formula, space group, case, method, result
Ti2TaCN2, #129, anion: N, r2SCAN, hydrolysis reaction energy ΔE for NH3 generation -1.05 eV per H₂O
(0001) CsZr4N5 surface, #187, -, r²SCAN+rVV10, work function 2.33 eV
SrLa3Al4O12, P4/mmm, -, r2SCAN, cell volume per atom 10.9 Å^3/atom
Ba2Bi3SbO12, #162, -, HSE06, computed electronic band gap E_g with SOC included 3.02 eV
NaLa4As2Te3, #166, -, r2SCAN, bulk elastic modulus 45 GPa
Ca3RuO, #221, -, r2SCAN, volumetric mass density 3.84 g/cm3; energy relative to competing phases 265 meV/atom; cohesive energy E_c 4.10 eV/atom; DOS at the Fermi level 0.23 per eV per atom
W7Sb4S14, P-3, -, r²SCAN+rVV10, E_form -0.75 eV/atom
Ba3SnO5, #123, O(i) defect, BEEF-vdW, binding energy of an extra oxygen atom to the host lattice 0.27 eV; volume occupied by a single inserted O atom 11.7 Å³; change in total cell magnetisation on addition of one oxygen atom 0.00 μB
(10-1) LiCuO2 surface, #12, -, r²SCAN+U+rVV10, specific surface energy 0.48 J/m²
KSn2I4Br, #14, -, r2SCAN, shear modulus of elasticity 5 GPa; modulus of elasticity in tension 13 GPa
FeNi2, #51, -, r2SCAN, shear modulus of elasticity 98 GPa; modulus of elasticity in tension 254 GPa
Rh5Cd2SiB2, #26, -, r2SCAN, shear modulus of elasticity 68 GPa; modulus of elasticity in tension 182 GPa